monoclinic zirconium(IV) oxide, complex of a Ti-on-Zr substitution and F in an interstitial position (Ti_Zr–F_i), charge -2, spin 1/2, about C1 symmetry, nucleus: O with 2 Zr at 2.04 to 2.07 Å, 1 Ti at 2.13 Å and 1 F at 2.30 Å, 2.13 Å from the atom with the most spin | HSE06 | ¹⁷O hyperfine coupling (Axx + Ayy + Azz)/3: 1.66 MHz | electron–nuclear dipolar coupling constant T for ¹⁷O (A∥ = A_iso + 2T): -1.82 MHz | ¹⁷O quadrupole coupling constant: 2.58 MHz | asymmetry parameter of the electric-field-gradient (EFG) tensor: 0.21 | N↑ − N↓ in the atom's Voronoi cell: 0.013 electrons
baddeleyite-type hafnium(IV) oxide, complex of a C-on-O substitution and a La-on-Hf substitution (CO–LaHf), charge +2, spin 1/2, on the O site with 3 Hf at a mean 2.08 Å, about C1 symmetry, nucleus: O with 1 C at 1.40 Å and 3 Hf at 2.22 to 2.39 Å, 1.4 Å from the atom with the most spin | DD-PBE0 on HSE06 geometries | ¹⁷O hyperfine coupling (Axx + Ayy + Azz)/3: -16.8 MHz | electron–nuclear dipolar coupling constant T for ¹⁷O (A∥ = A_iso + 2T): -18.7 MHz | ¹⁷O quadrupole coupling constant: -6.77 MHz | N↑ − N↓ in the atom's Voronoi cell: 0.104 electrons